r2SCAN+rVV10 predicts that C$_8$H$_{12}$CdN$_{10}$O$_2$ (Cc, monoclinic) has a bulk over shear modulus of 2.62, a longitudinal sound speed of 3.72 km/s, a transverse sound speed of 1.87 km/s, a mean sound speed of 2.10 km/s, a Debye temperature of 290 K and a minimum lattice thermal conductivity of 0.89 W/(m K).
r2SCAN predicts that Ti5Ni4Ru (P4/mmm) has a mean Bader charge (Ti) of 1.35 e, a mean Bader charge (Ni) of -1.31 e and a mean Bader charge (Ru) of -1.51 e.